Within r2SCAN, tetragonal barium tungsten oxide(001) surface is found to have a VBM depth below vacuum of 7.20 eV.
Within r2SCAN+U, melilite-type Ba₂CuGe₂O₇ is found to have a largest atomic magnetic moment of 0.72 μB, a μ_0M_s of 0.00 T and a FM stabilisation energy against the most favourable competing order of -2 meV per magnetic atom.